The initial uptake of MoOCl4 after the inhibitor butanal (100 Pa; a layer with a one-molecule gap in each cell wherever it stays) on pristine TiN(100) against an amorphous Al$_{2}$O$_{3}$ surface carrying 7.2 OH groups per nm² (precursor partial pressure 10 Pa) was studied in transition-state theory on optB88-vdW//r2SCAN+rVV10 (no better than guessing on published processes) (remark: r2SCAN+rVV10 missed its lab check on sticking probabilities; first steps on ideal surfaces, not a film's selectivity; one patch of a glass that a learned potential made; the limits are for a further step that takes 1 s or no time; the slab has a lower form; this approach missed its lab check on selectivity; uptake on Al2O3 is rough; uptake on TiN(100) is rough), where its log₁₀ of uptake rate on TiN(100) over Al$_{2}$O$_{3}$ (lower limit, 550 °C) equals -2.0 and its upper limit of log10 of the uptake rate on TiN(100) over that on Al$_{2}$O$_{3}$ at 550 °C equals 0.0.